First-principles data

crystal & space group & system & theory & defect formation enthalpy ΔH$_f$ [eV] \\
\hline
intermetallic Y$_2$Au$_2$Sn & P4$_2$/mnm, tetragonal & neutral Au self-interstitial, supercell size: 40 atoms, reference: pure elements & r²SCAN & 0.22 \\